- InGaZnO4 in P2/m, Al on Zn's site next to a vacancy of O, with its cations ordered, on the O site with 3 In + 1 Zn neighbours at a mean 2.12 Å, net spin 1 μB at charge +2 and 0 μB at charge +1, in a metastable form at charge +1: HSE06 + one-dimensional multiphonon theory (remark: one charge is never the lowest (negative U); the pair isn't bound at some charges; near or past the s-wave limit, so it only shows fast capture; such values missed their lab check badly, and real capture can be far faster) direct multiphonon capture cross-section at 300 K (electron capture at charge +2) 6.5e-12 cm², direct multiphonon capture cross-section at 150 K (electron capture at charge +2) 1.5e-11 cm², direct multiphonon capture cross-section at 450 K (electron capture at charge +2) 3.9e-12 cm², direct multiphonon capture coefficient at 300 K (electron capture at charge +2) 0.00015 cm³/s, activation energy of the capture cross-section near 300 K (electron capture at charge +2) -0.03 eV
- monoclinic hafnia, strontium-hydrogen pair (Sr<sub>Hf</sub>–H<sub>i</sub>), net magnetization 1 μB (q = -2), 0 μB (q = -3): HSE06 + one-dimensional multiphonon theory (remark: one charge is never the lowest (negative U); the pair isn't bound at some charges; one vibration describes it poorly; depends on where the coupling is taken; such values missed their lab check badly, and real capture can be far faster) direct multiphonon capture cross-section at 300 K (electron capture at charge -2) 6.5e-19 cm², direct multiphonon capture cross-section at 150 K (electron capture at charge -2) 2.5e-20 cm², direct multiphonon capture cross-section at 450 K (electron capture at charge -2) 3.2e-18 cm², direct multiphonon capture coefficient at 300 K (electron capture at charge -2) 6.1e-12 cm³/s, activation energy of the capture cross-section near 300 K (electron capture at charge -2) 0.11 eV
- wurtzite GaN in P63mc, interstitial H, net spin 1 μB at charge 0 and 0 μB at charge -1: DD-r2SCAN + one-dimensional multiphonon theory with HSE06 coupling (remark: one charge is never the lowest (negative U); other routes probably dominate; such values missed their lab check badly, and real capture can be far faster) direct multiphonon capture cross-section at 300 K (hole capture at charge -1) 1.4e-22 cm²
- diamond cubic Si in Fd-3m, Pd on Si's site next to interstitial H, net spin 0 μB at charge +1 and 1 μB at charge 0: r2SCAN + one-dimensional multiphonon theory with HSE06 coupling (remark: the carrier changes its orbital on the way; such values missed their lab check badly, and real capture can be far faster) direct multiphonon capture cross-section at 300 K (hole capture at charge 0) 1.2e-15 cm²
- beta-Si3N4 in P63/m, vanadium (V, which isn't a vacancy) on Si's site, net spin 2 μB at charge -1 and 3 μB at charge -2: r2SCAN + one-dimensional multiphonon theory with HSE06 coupling (remark: other routes probably dominate; such values missed their lab check badly, and real capture can be far faster) direct multiphonon capture cross-section at 300 K (electron capture at charge -1) 5.8e-21 cm²
- 4H-SiC in P63mc, interstitial B, net spin 1 μB at charge 0 and 0 μB at charge -1: DD-r2SCAN + one-dimensional multiphonon theory with HSE06 coupling (remark: one charge is never the lowest (negative U); such values missed their lab check badly, and real capture can be far faster) direct multiphonon capture cross-section at 300 K (electron capture at charge 0) 1.1e-14 cm²
- zinc-blende InP in F-43m, Ir on In's site, net spin 2 μB at charge 0 and 3 μB at charge -1: HSE06 + one-dimensional multiphonon theory (remark: the spin is unsure; such values missed their lab check badly, and real capture can be far faster) direct multiphonon capture cross-section at 300 K (electron capture at charge 0) 6e-17 cm², direct multiphonon capture cross-section at 150 K (electron capture at charge 0) 4.7e-17 cm², direct multiphonon capture cross-section at 450 K (electron capture at charge 0) 6e-17 cm², direct multiphonon capture coefficient at 300 K (electron capture at charge 0) 2.5e-09 cm³/s, activation energy of the capture cross-section near 300 K (electron capture at charge 0) 0.00 eV
- β-gallium(III) oxide, carbon incorporated on the oxygen sublattice, oxygen site having 3 gallium neighbours, mean distance 1.91 Å, excess of spin-up over spin-down worth 1 μB at charge +3 and 0 μB at charge +2, charge +3 relaxed to a metastable form: r2SCAN + one-dimensional multiphonon theory with HSE06 coupling (remark: it has rearranged away from the named sites; one charge is never the lowest (negative U); the host also self-traps holes; the repulsion is overstated; such values missed their lab check badly, and real capture can be far faster) direct multiphonon capture cross-section at 300 K (hole capture at charge +2) 1.2e-24 cm²
- α-quartz silica, hydrogen-hydrogen pair (H<sub>i</sub>–H<sub>i</sub>), net magnetization 1 μB (q = -1), 0 μB (q = -2): HSE06 + one-dimensional multiphonon theory (remark: one charge is never the lowest (negative U); the pair isn't bound at some charges; one vibration describes it poorly; the repulsion is overstated; depends on where the coupling is taken; such values missed their lab check badly, and real capture can be far faster) direct multiphonon capture cross-section at 300 K (electron capture at charge -1) 9.3e-21 cm², direct multiphonon capture cross-section at 150 K (electron capture at charge -1) 3.1e-22 cm², direct multiphonon capture cross-section at 450 K (electron capture at charge -1) 4.6e-20 cm², direct multiphonon capture coefficient at 300 K (electron capture at charge -1) 1.6e-13 cm³/s, activation energy of the capture cross-section near 300 K (electron capture at charge -1) 0.11 eV
- diamond-cubic germanium, substitutional silver, net magnetization 1 μB (q = 0), 2 μB (q = -1): r2SCAN + one-dimensional multiphonon theory with HSE06 coupling (remark: the spin is unsure; the carrier changes its orbital on the way; depends on the cell's size; other routes probably dominate; such values missed their lab check badly, and real capture can be far faster) direct multiphonon capture cross-section at 300 K (electron capture at charge 0) 4e-21 cm²
- monoclinic ZrO2 in P21/c, W on Zr's site, net spin 0 μB at charge +2 and 1 μB at charge +1: HSE06 + one-dimensional multiphonon theory (remark: other routes probably dominate; such values missed their lab check badly, and real capture can be far faster) direct multiphonon capture cross-section at 300 K (electron capture at charge +2) 5e-18 cm², direct multiphonon capture cross-section at 150 K (electron capture at charge +2) 3.5e-18 cm², direct multiphonon capture cross-section at 450 K (electron capture at charge +2) 1.3e-17 cm², direct multiphonon capture coefficient at 300 K (electron capture at charge +2) 3.4e-11 cm³/s, activation energy of the capture cross-section near 300 K (electron capture at charge +2) 0.04 eV
- disilicon dinitride oxide in Cmc2<sub>1</sub>, orthorhombic, tin incorporated on the silicon sublattice, net magnetization 0 μB (q = 0), 1 μB (q = -1): HISS + one-dimensional multiphonon theory with HSE06 coupling (remark: one charge is never the lowest (negative U); one vibration describes it poorly; near or past the s-wave limit, so it only shows fast capture; such values missed their lab check badly, and real capture can be far faster) direct multiphonon capture cross-section at 300 K (electron capture at charge 0) 1.9e-13 cm²